a Si vacancy near the interface of SiO2 on 4H-SiC(1-100), 1.1 Å into the 4H-SiC from interface 2, at a site bonded to 3 C + 1 O | HSE06 hybrid DFT (remark: one site in one model; the defect moves or rebonds away from this site; this method missed its lab check) | transition level above valence band of 4H-SiC (+2/+1) 1.35 eV | transition level below conduction band of 4H-SiC (+2/+1) 1.78 eV | transition level above valence band of amorphous SiO2 (+2/+1) 3.85 eV | transition level below conduction band of amorphous SiO2 (+2/+1) 3.62 eV | transition level above valence band of 4H-SiC (+1/0) 1.80 eV | transition level below conduction band of 4H-SiC (+1/0) 1.33 eV